At the r2SCAN+rVV10 level, Pnma YF3(010) on P21/c Ba2TiO4(10-1) shows a work of separation W_sep of 1.08 J/m^2, a shortest nearest-neighbor distance across the interface of 2.14 Å and an interface dipole potential step ΔV of 1.63 eV. At the r2SCAN+rVV10 level, orthorhombic NiSi (011) covered by cubic Cu (111) shows a work of separation W_sep of 3.02 J/m^2, a shortest nearest-neighbor distance across the interface of 2.20 Å and a work function of Cu minus that of NiSi of 0.174 eV.